Computed values

Formula	Symmetry	Functional	Bulk modulus [GPa]
orthorhombic Ba2SnBi2	Cmc21	PET-OMat-S (machine-learned potential)	22
tetragonal Li4SnS4 (lithium orthothiostannate)	I-42m	PET-OMAD-S (machine-learned potential)	21
tetragonal TiZrCN	P4mm	PET-OMat-S (machine-learned potential)	233
rhombohedral Sc4RhPt2Ga	R-3m	MACE-MPA-0 (machine-learned potential)	115
cubic CaIn	Pm-3m	HSE12s+SOC	35
trigonal WMo2TiSe8	P3m1	r2SCAN+D3(BJ)	50
orthorhombic BaSrSnO4	Cmcm	MACE-MPA-0 (machine-learned potential)	102
Mg4Pd3Cu	Cmcm	PET-MAD-S 1.6 (machine-learned potential)	86